Calculated properties

amorphous InGaZnO4 of low density (5.24 g/cm³), Zn atom (bonded to 3 O and 1 H; to 4 O without the defect; 1.71 Å from the defect) at interstitial H (charge -1; as H on metal; nearest metals Zn at 1.6 Å, Zn at 1.7 Å, In at 3.3 Å, Zn at 3.4 Å and Zn at 3.4 Å)
functional: r2SCAN meta-GGA
remark: such values missed their lab check; a learned potential made the glass; usually not the lowest form at this charge
zinc-67 quadrupolar coupling C_Q: -14.4 MHz
asymmetry η_Q of the quadrupole coupling tensor: 0.54